Computed values

- NiRh2Cu6 (P-1): r2SCAN meta-GGA 11 component of the elastic stiffness tensor in Voigt notation 304 GPa, 12 component of the elastic stiffness tensor in Voigt notation 112 GPa, 13 component of the elastic stiffness tensor in Voigt notation 145 GPa, 22 component of the elastic stiffness tensor in Voigt notation 330 GPa, 23 component of the elastic stiffness tensor in Voigt notation 132 GPa, 33 component of the elastic stiffness tensor in Voigt notation 292 GPa
- monoclinic UCaBa2O6 (P21/c): r2SCAN meta-GGA 46 component of the elastic stiffness tensor in Voigt notation 2.7 GPa
- kappa-Al2O3: r2SCAN meta-GGA 44 component of the elastic stiffness tensor in Voigt notation 113 GPa, 55 component of the elastic stiffness tensor in Voigt notation 90.4 GPa, 66 component of the elastic stiffness tensor in Voigt notation 141 GPa
- La2MnSi2 (C2/m): r2SCAN meta-GGA 46 component of the elastic stiffness tensor in Voigt notation 4.8 GPa
- SrHfTe3 (C2/m): r²SCAN+rVV10 44 component of the elastic stiffness tensor in Voigt notation 14.3 GPa, 55 component of the elastic stiffness tensor in Voigt notation 14.3 GPa, 66 component of the elastic stiffness tensor in Voigt notation 22.8 GPa, 15 component of the elastic stiffness tensor in Voigt notation -6.8 GPa, 25 component of the elastic stiffness tensor in Voigt notation 4.0 GPa, 35 component of the elastic stiffness tensor in Voigt notation -0.2 GPa
- monoclinic FeNaK3Cl6 (C2/c): r²SCAN+U+rVV10 (remark: elastically unstable) 44 component of the elastic stiffness tensor in Voigt notation 13.0 GPa, 55 component of the elastic stiffness tensor in Voigt notation 14.6 GPa, 66 component of the elastic stiffness tensor in Voigt notation -1.2 GPa, 15 component of the elastic stiffness tensor in Voigt notation 3.1 GPa, 25 component of the elastic stiffness tensor in Voigt notation -1.9 GPa, 35 component of the elastic stiffness tensor in Voigt notation 0.3 GPa
- monoclinic Zr2HfSc3N6 (C2/m): r2SCAN meta-GGA 44 component of the elastic stiffness tensor in Voigt notation 181 GPa, 55 component of the elastic stiffness tensor in Voigt notation 180 GPa, 66 component of the elastic stiffness tensor in Voigt notation 180 GPa, 15 component of the elastic stiffness tensor in Voigt notation -8.9 GPa, 25 component of the elastic stiffness tensor in Voigt notation 9.6 GPa, 35 component of the elastic stiffness tensor in Voigt notation 1.0 GPa
- trigonal MgSe2O6F2 (P-3): r²SCAN+rVV10 15 component of the elastic stiffness tensor in Voigt notation -1.8 GPa
- tetragonal MoMn2O6 (P42/mnm): r²SCAN+U 11 component of the elastic stiffness tensor in Voigt notation 218 GPa, 12 component of the elastic stiffness tensor in Voigt notation 133 GPa, 13 component of the elastic stiffness tensor in Voigt notation 171 GPa, 33 component of the elastic stiffness tensor in Voigt notation 402 GPa, 44 component of the elastic stiffness tensor in Voigt notation 73.1 GPa, 66 component of the elastic stiffness tensor in Voigt notation 128 GPa
- orthorhombic ZnCd2MgO4 (Imma): r2SCAN meta-GGA 11 component of the elastic stiffness tensor in Voigt notation 260 GPa, 12 component of the elastic stiffness tensor in Voigt notation 104 GPa, 13 component of the elastic stiffness tensor in Voigt notation 117 GPa, 22 component of the elastic stiffness tensor in Voigt notation 251 GPa, 23 component of the elastic stiffness tensor in Voigt notation 133 GPa, 33 component of the elastic stiffness tensor in Voigt notation 230 GPa
- monoclinic WNiO4 (C2/m): r²SCAN+U 11 component of the elastic stiffness tensor in Voigt notation 213 GPa, 12 component of the elastic stiffness tensor in Voigt notation 115 GPa, 13 component of the elastic stiffness tensor in Voigt notation 110 GPa, 22 component of the elastic stiffness tensor in Voigt notation 203 GPa, 23 component of the elastic stiffness tensor in Voigt notation 104 GPa, 33 component of the elastic stiffness tensor in Voigt notation 246 GPa
- Ca2Pd4GaAl3 (P-4m2): r2SCAN meta-GGA 11 component of the elastic stiffness tensor in Voigt notation 129 GPa, 12 component of the elastic stiffness tensor in Voigt notation 59.6 GPa, 13 component of the elastic stiffness tensor in Voigt notation 89.0 GPa, 33 component of the elastic stiffness tensor in Voigt notation 113 GPa, 44 component of the elastic stiffness tensor in Voigt notation 27.5 GPa, 66 component of the elastic stiffness tensor in Voigt notation 11.9 GPa
- rhombohedral ScGdO3 (R-3): r2SCAN meta-GGA 15 component of the elastic stiffness tensor in Voigt notation 16.7 GPa
- monoclinic In5Se5Cl (P21/m): r²SCAN+rVV10 11 component of the elastic stiffness tensor in Voigt notation 67.2 GPa, 12 component of the elastic stiffness tensor in Voigt notation 24.7 GPa, 13 component of the elastic stiffness tensor in Voigt notation 25.0 GPa, 22 component of the elastic stiffness tensor in Voigt notation 71.5 GPa, 23 component of the elastic stiffness tensor in Voigt notation 28.2 GPa, 33 component of the elastic stiffness tensor in Voigt notation 46.4 GPa
- rhombohedral RhGeTe3 (R-3): r²SCAN+rVV10 15 component of the elastic stiffness tensor in Voigt notation -5.9 GPa
- Sn4GeS6 (Cc): r²SCAN+rVV10 (remark: elastically unstable) 11 component of the elastic stiffness tensor in Voigt notation 40.0 GPa, 12 component of the elastic stiffness tensor in Voigt notation 18.2 GPa, 13 component of the elastic stiffness tensor in Voigt notation 14.1 GPa, 22 component of the elastic stiffness tensor in Voigt notation 39.9 GPa, 23 component of the elastic stiffness tensor in Voigt notation 11.7 GPa, 33 component of the elastic stiffness tensor in Voigt notation 48.4 GPa
- Zr2PtAu3 (P4mm): r2SCAN meta-GGA 11 component of the elastic stiffness tensor in Voigt notation 212 GPa, 12 component of the elastic stiffness tensor in Voigt notation 165 GPa, 13 component of the elastic stiffness tensor in Voigt notation 122 GPa, 33 component of the elastic stiffness tensor in Voigt notation 315 GPa, 44 component of the elastic stiffness tensor in Voigt notation 66.3 GPa, 66 component of the elastic stiffness tensor in Voigt notation 109 GPa
- monoclinic AgMg2Sr8 (C2/m): r2SCAN meta-GGA 46 component of the elastic stiffness tensor in Voigt notation 1.3 GPa
- orthorhombic Zn3LaAs3 (Pnma): r2SCAN meta-GGA 44 component of the elastic stiffness tensor in Voigt notation 47.4 GPa, 55 component of the elastic stiffness tensor in Voigt notation 33.1 GPa, 66 component of the elastic stiffness tensor in Voigt notation 32.0 GPa
- cubic SnCsI3 (Pm-3m): r²SCAN+rVV10 11 component of the elastic stiffness tensor in Voigt notation 46.8 GPa, 12 component of the elastic stiffness tensor in Voigt notation 5.2 GPa, 44 component of the elastic stiffness tensor in Voigt notation 5.6 GPa
- TiCo2Zn (Fm-3m): r2SCAN meta-GGA 11 component of the elastic stiffness tensor in Voigt notation 227 GPa, 12 component of the elastic stiffness tensor in Voigt notation 107 GPa, 44 component of the elastic stiffness tensor in Voigt notation 112 GPa
- Y6InAs2Te3 (C2/m): r²SCAN+rVV10 11 component of the elastic stiffness tensor in Voigt notation 150 GPa, 12 component of the elastic stiffness tensor in Voigt notation 21.6 GPa, 13 component of the elastic stiffness tensor in Voigt notation 27.1 GPa, 22 component of the elastic stiffness tensor in Voigt notation 116 GPa, 23 component of the elastic stiffness tensor in Voigt notation 65.7 GPa, 33 component of the elastic stiffness tensor in Voigt notation 113 GPa
- triclinic VSc2ZnO6 (P1): r²SCAN+U 44 component of the elastic stiffness tensor in Voigt notation 65.9 GPa, 55 component of the elastic stiffness tensor in Voigt notation 60.5 GPa, 66 component of the elastic stiffness tensor in Voigt notation 82.9 GPa, 14 component of the elastic stiffness tensor in Voigt notation -14.7 GPa, 15 component of the elastic stiffness tensor in Voigt notation -8.7 GPa, 16 component of the elastic stiffness tensor in Voigt notation -1.7 GPa
- V2RhPd2 (I4/mmm): r2SCAN meta-GGA 11 component of the elastic stiffness tensor in Voigt notation 363 GPa, 12 component of the elastic stiffness tensor in Voigt notation 73.9 GPa, 13 component of the elastic stiffness tensor in Voigt notation 139 GPa, 33 component of the elastic stiffness tensor in Voigt notation 318 GPa, 44 component of the elastic stiffness tensor in Voigt notation 100 GPa, 66 component of the elastic stiffness tensor in Voigt notation 40.3 GPa